DFT results

Q: What does r2SCAN+rVV10 give for the band of the Si-H stretch of SiH bonded to three Si (2 modes per cell) at the reacting site after the step Cl* + H* → HCl(g) (at two bonded surface atoms (Ge-Cl and Ge-H)) on H-terminated Si(110) (apart from the reaction site) (1.3 nm² cell) (remark: the product may have lower forms)?
A: The harmonic wavenumber (intensity-weighted mean) is 2141 cm-1, the anharmonic wavenumber (Morse estimate) is 2061 cm-1 and the harmonic wavenumber with D in place of H is 1540 cm-1.

Task: estimate the r2SCAN meta-GGA result for the carbon–fluorine complex (C_Si–F_O) in α-quartz SiO2 (charge -1, C1 symmetry, local vibrational mode: the 3rd highest of 3, in a phonon gap) (remark: its lab check passed, but had no case like this).
Answer: harmonic wavenumber 925 cm-1 and harmonic wavenumber (¹³C in place of ¹²C at the defect's C) 908 cm-1